Simulation summary

SrFe(PO4)F2 [P21/c], (001) surface, ending in O over O (out of SrPO), F, SrP (out of SrPO) and O2F by r²SCAN+U → filled surface states above valence top 0.37 eV, empty surface states below conduction bottom 0.15 eV, tensile surface stress averaged over directions 1.7 N/m
IrSb1.5As1.5 [Im-3], random substitutional alloy by r2SCAN → mean nearest neighbour distances (Ir–As) 2.51 Å, mean nearest neighbour distances (Ir–Sb) 2.59 Å, mean nearest neighbour distances (As–As) 2.67 Å, mean nearest neighbour distances (As–Sb) 2.73 Å, mean nearest neighbour distances (Sb–Sb) 2.83 Å
Y(SeO3)F [P21/m], neutral O vacancy defect, 2e site (0.08, 0.25, 0.48), under O-rich conditions by r2SCAN → formation energy 3.1 eV
cubic Laves phase GdIr2, (100) slab, outermost layer half a layer of Gd, subsurface 2 Ir by r2SCAN → outer atoms move out from slab middle (Gd) -0.20 Å